* V-W-Fe compound V2WFe (Fm-3m), (110) face, 4.2-Å-thick slab: HSE12 (remark: doubtful: it includes the strain energy of another functional's geometry) E_surf 3.33 J m-2
* In2Ga3AsSb4 (Imm2), (010) surface, 6.6 Å film: r²SCAN+D4 (remark: doubtful: it includes the strain energy of another functional's geometry) E_surf 0.65 J m-2
* L12 Sn3U (111), 5.2-Å-thick slab: r2SCAN (remark: not the ground state; doubtful: it includes the strain energy of another functional's geometry) E_surf 0.56 J m-2
* Cr-Al compound CrAl12 (Im-3), (001) face, 7.5-Å-thick slab: PBEsol E_surf 1.29 J m-2
* TiCoGe (titanium cobalt germanide) (Pnma), (100) face, 9.2-Å-thick slab: BEEF-vdW (remark: doubtful: it includes the strain energy of another functional's geometry) E_surf 2.19 J m-2
* K2CsAt3 (10-10) (P-3m1), 9.0-Å-thick slab: LDA (remark: doubtful: it includes the strain energy of another functional's geometry) E_surf 0.26 J m-2
* Mg-Ga compound MgGa3 (Pm-3m), (111) face, 9.5-Å-thick slab: PET-OMAD-S (machine-learned potential) E_surf 0.54 J m-2
* Sc-Zn-Al compound Sc2Zn2Al (P4/mbm), (100) face, 10.1-Å-thick slab: r2SCAN E_surf 1.54 J m-2
* Pd-Au-Ag compound Pd6Au5Ag (P2/m), (001) face, 13.7-Å-thick slab: PET-MAD-S 1.6 (machine-learned potential) E_surf 1.20 J m-2
* Sr-Mg-Al compound Sr3Mg2Al4 (C2/m), (010) face, 9.6-Å-thick slab: PET-OMat-S (machine-learned potential) E_surf 0.61 J m-2
* Ga3BNAs3 (010) (Cm), 9.1-Å-thick slab: PBEsol E_surf 0.31 J m-2
* Ni-Au-Cu compound NiAu6Cu5 (Immm), (001) face, 6.0-Å-thick slab: PBEsol E_surf 1.46 J m-2
* Ca-Mg compound Ca4Mg (I4/m), (110) face, 13.6-Å-thick slab: MEAM (force field) E_surf 0.40 J m-2
* Au-Cu-Sn compound AuCuSn2 (R-3), (11-20) face, 7.3-Å-thick slab: HSE06 (remark: doubtful: it includes the strain energy of another functional's geometry) E_surf 0.74 J m-2
* La3RuTe (lanthanum ruthenium telluride) (C2/m), (010) face, 6.5-Å-thick slab: PBEsol E_surf 0.95 J m-2
* Zr-Pd compound ZrPd3 (I4/mmm), (100) face, 5.9-Å-thick slab: SOGGA E_surf 2.31 J m-2